First-principles data

Q: What does PET-OMat-S (machine-learned potential) give for W3Si4 in I4/mmm, No. 139 (under +3.38% shear between [110] and [001])?
A: The energy relative to the unstrained cell is 9.365 meV/atom and the shear stress is 6.382 GPa.

Task: estimate the DFT (PBEsol) result for NiPtAg2O4 in P2/m, No. 10 (uniaxial strain ε = -1.5% along [010]).
Answer: energy relative to the unstrained cell 1.791 meV/atom and uniaxial stress, positive in tension -3.058 GPa

Task: estimate the DFT (PBEsol) result for MgCd2S3 in P3m1, No. 156 ((0001) biaxial strain, ε = -2%).
Answer: energy relative to the unstrained cell 5.643 meV/atom and mean in-plane stress, positive in tension -1.899 GPa

Q: What does MACE-MPA-0 (machine-learned potential) give for PbCd2S3 in Imm2, No. 44 (uniaxial strain ε = +1.5% along [001])?
A: The energy relative to the unstrained cell is 0.278 meV/atom and the uniaxial stress, positive in tension is 0.212 GPa.

Q: What does DFT (r2SCAN) give for CaGaH5 in P21, No. 4 ((001) biaxial strain, ε = +2%)?
A: The energy relative to the unstrained cell is 2.018 meV/atom and the mean in-plane stress, positive in tension is 1.492 GPa.

Task: estimate the PET-MAD-S 1.6 (machine-learned potential) result for HgTe in F-43m, No. 216 (uniaxial strain ε = -1% along [110]).
Answer: energy relative to the unstrained cell 0.358 meV/atom and uniaxial stress, positive in tension -0.318 GPa

Q: What does OFR2 give for KInS in P21/m, No. 11 (+3% equibiaxial strain in (001), other strain components zero)?
A: The energy relative to the unstrained cell is 4.600 meV/atom and the mean in-plane stress, positive in tension is 1.003 GPa.

Q: What does rMS-RPBEl give for Be2PN3 in Cmc21, No. 36 (+1.5% uniaxial deformation along [001], cell otherwise fixed)?
A: The energy relative to the unstrained cell is 2.740 meV/atom and the uniaxial stress, positive in tension is 7.936 GPa.

Task: estimate the DFT (r2SCAN) result for wurtzite GaAs (under +6.75% shear between [0001] and [11-20]).
Answer: energy relative to the unstrained cell 12.38 meV/atom and shear stress 2.568 GPa

Q: What does Tersoff (force field) give for Ge3Si2 in R-3m (+4.5% biaxial strain in the (0001) plane, other dimensions held)?
A: The energy relative to the unstrained cell is 52.48 meV/atom and the mean in-plane stress, positive in tension is 7.858 GPa.

Task: estimate the HISS+SOC result for Nb3CuAu2Zn6 in Cmmm, No. 65 (-3.6% uniaxial deformation along [010], cell otherwise fixed) (remark: doubtful).
Answer: energy relative to the unstrained cell 12.79 meV/atom

Q: What does DFT (PBEsol) give for Ba2AuP in Fm-3m, No. 225 ((111) biaxial strain, ε = +1.5%)?
A: The energy relative to the unstrained cell is 3.115 meV/atom and the mean in-plane stress, positive in tension is 1.127 GPa.

Task: estimate the DFT (PBEsol) result for CsCuC2 in P42/mmc, No. 131 (+1.5% uniaxial deformation along [110], cell otherwise fixed).
Answer: energy relative to the unstrained cell 1.526 meV/atom and uniaxial stress, positive in tension 1.185 GPa

Task: estimate the rVV10 result for α-GeS (uniaxial strain ε = +0.8% along [001]).
Answer: energy relative to the unstrained cell 0.095 meV/atom and uniaxial stress, positive in tension 0.170 GPa

Q: What does DFT-LDA give for t-HfO2 (uniaxial strain ε = +1.5% along [001])?
A: The energy relative to the unstrained cell is 2.493 meV/atom and the uniaxial stress, positive in tension is 4.794 GPa.

Q: What does SCAN+rVV10 give for layered LiCoO2 in R-3m (+1.2% uniaxial strain along [1-100])?
A: The energy relative to the unstrained cell is 1.201 meV/atom and the uniaxial stress, positive in tension is 4.628 GPa.

Q: What does WC give for wurtzite BP in P63mc, No. 186 ((11-20) biaxial strain, ε = +0.75%)?
A: The energy relative to the unstrained cell is 1.837 meV/atom and the mean in-plane stress, positive in tension is 3.249 GPa.

Q: What does PET-OMat-S (machine-learned potential) give for Mg3SSe2 in Immm, No. 71 ((001) biaxial strain, ε = -1%)?
A: The energy relative to the unstrained cell is 1.719 meV/atom and the mean in-plane stress, positive in tension is -1.415 GPa.

Task: estimate the MACE-MPA-0 (machine-learned potential) result for MoAs2 in C2/m (+4.5% uniaxial strain along [001], other dimensions held).
Answer: energy relative to the unstrained cell 27.53 meV/atom and uniaxial stress, positive in tension 10.83 GPa

Task: estimate the rVV10 result for Sn3SeS5 in R3, No. 146 (uniaxial strain ε = -0.75% along [11-20]).
Answer: energy relative to the unstrained cell 0.414 meV/atom and uniaxial stress, positive in tension -0.733 GPa

Q: What does DFT (PBEsol) give for InGaN2 in P3m1, No. 156 (uniaxial strain ε = -3% along [0001])?
A: The energy relative to the unstrained cell is 9.963 meV/atom and the uniaxial stress, positive in tension is -7.477 GPa.

Q: What does optB88-vdW give for hexagonal WSi2 in P6222 (+2% biaxial strain in the (10-10) plane)?
A: The energy relative to the unstrained cell is 15.16 meV/atom and the mean in-plane stress, positive in tension is 8.504 GPa.

Task: estimate the MACE-MPA-0 (machine-learned potential) result for InGa6P7 in Imm2, No. 44 (+2.4% equibiaxial strain in (001), other strain components zero).
Answer: energy relative to the unstrained cell 13.05 meV/atom and mean in-plane stress, positive in tension 3.829 GPa

Task: estimate the DFT (r2SCAN) result for GaSb (+2.4% equibiaxial strain in (111), other strain components zero).
Answer: energy relative to the unstrained cell 12.71 meV/atom and mean in-plane stress, positive in tension 2.848 GPa